DFT results

Q: What does r²SCAN give for RhZr4Hf (space group C2/m)?
A: The abs. cross section per particle volume (small sphere in water, 400–700 nm) is 14 μm²/μm³ and the abs. cross section per particle volume (small sphere in water, 700–1350 nm) is 4.1 μm²/μm³.